Computed values

When cubic Cu<sub>4</sub>HfTe<sub>4</sub> [P-43m] is calculated with HSE06, on the structure from r2SCAN+rVV10, of the electrons alone, at long wavelengths, the HSE06 birefringence is 0.000 and the refractive index n (HSE06) is 2.883.
When orthorhombic NaCu<sub>2</sub>O<sub>2</sub> [Pnma] is calculated with r2SCAN+rVV10, the magnetization M is 0.0 μB/atom.
When tetragonal In<sub>2</sub>S<sub>3</sub> [I4<sub>1</sub>md] is calculated with r2SCAN+rVV10, the ε<sub>s</sub> is 7. As measured, In2S3 (I41/amd) has a static permittivity of 13.5.
We ran r²SCAN on hexagonal TiV<sub>3</sub>B<sub>8</sub> [P6/mmm] and found that its density is 5.01 g/cc, its decomposition energy (negative if stable) is 2 meV/atom, its cohesive energy (E<sub>coh</sub>) is 6.54 eV per atom and its total density of states (TDOS) at E<sub>F</sub> is 0.33 per eV per atom.
When monoclinic TlYP<sub>2</sub>Se<sub>6</sub> [P2<sub>1</sub>] is calculated with AMSET without the carriers' screening of phonons (r2SCAN's bands fitted to HSE06's, with spin-orbit coupling), the p-type carrier mobility at 600 K computed with AMSET is 5 cm² V⁻¹ s⁻¹, the maximum p-type power factor at 600 K from AMSET is 3.1 μW/(cm K²), the AMSET-predicted Seebeck coefficient α at n<sub>h</sub> = 10¹⁹ cm⁻³ and T = 600 K is 401 uV/K, the ZT_max (p-type, T = 600 K, κ<sub>ph</sub> assumed) is 0.17, the μ<sub>h</sub> (AMSET, 600 K, second-best axis) is 4 cm² V⁻¹ s⁻¹ and the inverse hole lifetime due to polar phonons in the impurity-free crystal at 600 K is 295.7 per ps.
When tetragonal SrTiO3 [I4/mcm] (temperature: 300) is calculated with Boltzmann equation in r2SCAN+U, the isotropically averaged lattice contribution to the thermal conductivity at 300 K (DFT+U, r2SCAN functional) is 5.91 W/(m K), the lattice thermal conductivity along the least conductive direction at 300 K (BTE, r2SCAN+U) is 5.80 W/(m K), the ratio of κ<sub>ph</sub> along the most conductive direction to that along the least conductive (300 K, Boltzmann equation, r²SCAN+U) is 1.05, the average frequency-normalised phonon broadening at 300 K from r2SCAN+U Boltzmann transport calculations is 5.06 % and the κ<sub>C</sub>/(κ<sub>P</sub> + κ<sub>C</sub>) at T = 300 K (r2SCAN+U phonon BTE) is 19.46 %. When SrTiO3 (cubic, Pm-3m) is measured, the thermal conductivity is 11.2 W/(m K) (single crystal, 300 K).
When Rb(O2)3 [C2/c] is calculated with r²SCAN, the magnetization M is 0.0 μB/atom.
When orthorhombic BaLaCuSe<sub>3</sub> [Pnma] is calculated with HSE, the calculated smallest valence-to-conduction band separation at the same k-point is 1.94 eV.
When orthorhombic Ba<sub>2</sub>ZnS<sub>3</sub> [Pnma] is calculated with AMSET without the carriers' screening of phonons (r2SCAN's bands fitted to HSE06's, with spin-orbit coupling), the AMSET electron drift mobility at T = 600 K is 9 cm² V⁻¹ s⁻¹, the (S²σ)_max (n-type, T = 600 K, AMSET) is 2.9 μW/(cm K²), the AMSET thermopower at n = 10¹⁹ cm⁻³ and T = 600 K is -329 uV/K, the peak n-type ZT at 600 K with an assumed lattice thermal conductivity is 0.15, the μ<sub>e</sub> (AMSET, 600 K, second-best axis) is 5 cm² V⁻¹ s⁻¹ and the polar optical phonon scattering rate of electrons in the pure crystal at 600 K is 360.4 per ps.
We ran Boltzmann transport at a constant relaxation time (r2SCAN's bands fitted to HSE06's, with spin-orbit coupling) on rhombohedral SnGeO<sub>3</sub> [R-3] (temperature: 900, bands: hse06, doping: 21) and found that its p-type PF_max (900 K, τ = 10 fs) is 13.9 μW/(cm K²), its peak thermoelectric power factor (PF) for holes along the most favourable axis at 900 K with a constant relaxation time of 10 fs is 16.3 μW/(cm K²) and its p-type PF_best/PF_worst at 900 K and the optimal doping for the best axis is 1.3.
We ran r2SCAN+rVV10 on Sr2ZnS3 [Pnma] and found that its magnetization M is 0.0 μB/atom.
We ran r²SCAN on the (100) surface of cubic BaSnO<sub>3</sub> [Pm-3m] and found that its γ<sub>surf</sub> is 1.2 J m-2.